DFT results

With BLYP, we obtain for In2VF6 [C2/m] (spins alternating (001) planes) (remark: doubtful: it includes the strain energy of another functional's geometry) an energy relative to the solution obtained from ferromagnetic initial spins of -5.70 meV per V atom.
With DFT (r2SCAN), we obtain for Sr2IrZn [P21/m] a formation energy per atom of -0.33 eV atom⁻¹.